First-principles data

| crystal | space group | case | functional | remark | result |
|---|---|---|---|---|---|
| ScAl₂F₉ | P-3m1 | - | DFT-r2SCAN | has imaginary modes | frequency of the most unstable phonon mode -49 cm⁻¹; high-frequency edge of the phonon DOS 770 cm⁻¹; maximum ωLO(Γ) 770 cm⁻¹ |
| Sb₂S₃ | C2/m | - | r2SCAN+rVV10 and r2SCAN | - | average LO phonon energy 24 meV |
| W₂NCl₈ | P-1 | - | r2SCAN+U+rVV10 | - | avg. on-site spring constant k of W 394 N/m; avg. on-site spring constant k of N 202 N/m; avg. on-site spring constant k of Cl 107 N/m |
| C8H4KNO2 | P21/c | - | r2SCAN+rVV10 | without LO-TO splitting | highest optical phonon frequency at Γ 3180 cm⁻¹ |
| GeO | Pca21 | - | r2SCAN+rVV10 | - | Ge-projected mean phonon frequency 187 cm⁻¹; O-projected mean phonon frequency 412 cm⁻¹ |
| La₆MnGe₂S₁₄ | P3 | at 300 K | DFT-r2SCAN | - | median mean free path of heat carriers 64 nm; median speed of heat-carrying phonons 2.5 km s⁻¹; median lifetime of the phonons responsible for heat conduction 15 ps |
| LiBeP | P4/nmm | CB electrons | r2SCAN with spin–orbit coupling | - | S (300 K, doping 1e+18 cm⁻³) -384 uV/K; S (300 K, doping 1e+19 cm⁻³) -195 uV/K; S (300 K, doping 1e+20 cm⁻³) -59 uV/K; S (300 K, doping 1e+21 cm⁻³) -58 uV/K |
| pyrophanite (MnTiO3) | R-3 | at 300 K | r2SCAN+U | - | phonon frequency at which cumulative κ_lat reaches 50% of the total 76 cm⁻¹; phonon frequency at which cumulative κ_lat reaches 90% of the total 209 cm⁻¹ |
| NaCaP3O9 | P-1 | - | DFT-r2SCAN | - | highest polar LO phonon frequency 1332 cm⁻¹ |
| Cs3B6H12S4Br | P63mc | electrons | r2SCAN with spin–orbit coupling | - | (PF/τ)_max (300 K) 16 ×10¹⁰ W/(m K² s); (PF/τ)_max (600 K) 27 ×10¹⁰ W/(m K² s); (PF/τ)_max (900 K) 29 ×10¹⁰ W/(m K² s) |
| BaLaON | Pca21 | - | DFT-r2SCAN | - | static relative permittivity 15.6 |
| BaCa2(CO3)2F2 | Cmcm | electrons | r2SCAN with spin–orbit coupling | - | S (600 K, doping 1e+18 cm⁻³) -684 uV/K; S (600 K, doping 1e+19 cm⁻³) -485 uV/K; S (600 K, doping 1e+20 cm⁻³) -290 uV/K; S (600 K, doping 1e+21 cm⁻³) -107 uV/K |
| perovskite LaWN₃ | - | - | DFT-r2SCAN | - | optical dielectric constant 11.5; ionic part of the relative permittivity 62.1; optical index n 3.39; double refraction 0.414; sub-bandgap reflectance 0.296; high-frequency polarizability α∞ 12.0 Å³ per formula unit |
| CsHoCdTe3 | Cmcm | at 300 K | r2SCAN+rVV10 | - | cubic anharmonic force as a percentage of the harmonic force at classical thermal displacements 22; four-phonon share of heat-carrying phonon scattering in per cent 12; wave-like tunneling share of κL in percent 7 |
| Cs₃As₂Cl₉ | P-3m1 | CB electrons | HSE06 with spin–orbit coupling | - | S (600 K, doping 1e+18 cm⁻³) -669 uV/K; S (600 K, doping 1e+19 cm⁻³) -471 uV/K; S (600 K, doping 1e+20 cm⁻³) -275 uV/K; S (600 K, doping 1e+21 cm⁻³) -92 uV/K |
| LiNbO3-type ZnGeO₃ | R3c | - | DFT-r2SCAN | - | highest thickness-shear piezoelectric coupling K² 2.1 %; highest transverse thin-film piezoelectric coefficient e31,f 0.53 C/m2; energy-harvesting figure of merit FOM_max 1.8 GPa |
| Ag₂MgGeS₄ | I-4 | - | DFT-r2SCAN | - | single-axis rms displacement u_rms (Ag, 0 K) 0.056 Å; single-axis rms displacement u_rms (Mg, 0 K) 0.061 Å; single-axis rms displacement u_rms (Ge, 0 K) 0.042 Å; single-axis rms displacement u_rms (S, 0 K) 0.055 Å |
| Ga₄SnO₇ | Pmn2₁ | - | DFT-r2SCAN | - | C44 14.2 GPa; C55 20.4 GPa; C66 33.2 GPa |
| CsSbF₆ | R-3 | - | DFT-r2SCAN | - | rms displacement of Cs along c at 298 K 0.203 Å; root-mean-square displacement of cesium perpendicular to the c axis at 298 K 0.161 Å; rms displacement of Sb along c at 298 K 0.194 Å; root-mean-square displacement of antimony perpendicular to the c axis at 298 K 0.136 Å; rms displacement of F along c at 298 K 0.242 Å; root-mean-square displacement of fluorine perpendicular to the c axis at 298 K 0.190 Å |
| ZnInAlSe₄ | I-4 | - | r2SCAN+rVV10 and r2SCAN | - | vibrational frequency with the highest IR intensity 335 cm⁻¹; integrated intensity of the strongest infrared absorption band 681 km/mol; summed IR intensity ΣI_IR 1642 km/mol; highest polar LO phonon frequency 401 cm⁻¹ |
| Na₂BeF₄ | P2₁/c | at 300 K | DFT-r2SCAN | - | a-axis κph within one 100 nm crystallite 1.4 W/(m K); intragrain lattice thermal conductivity along b for a grain size of 100 nm 1.1 W/(m K); single-grain lattice thermal conductivity κl (c axis, 100 nm grain) 1.3 W/(m K) |
| Ba₂RhOF₆ | Cc | - | DFT-r2SCAN | - | E_f -3.13 eV per atom |
| BiIn₂GaS₆ | P2₁/m | at 300 K | r2SCAN+rVV10 | - | a-axis κph within one 100 nm crystallite 0.74 W/(m K); intragrain lattice thermal conductivity along b for a grain size of 100 nm 3.0 W/(m K); single-grain lattice thermal conductivity κl (c axis, 100 nm grain) 0.79 W/(m K) |
| RhAsP | P2₁/c | - | DFT-r2SCAN | - | Fröhlich coupling constant α for holes 0.118; E_bind of the hole polaron 4.5 meV; polaron-renormalised hole mass 0.32 m0; average LO phonon energy 38 meV |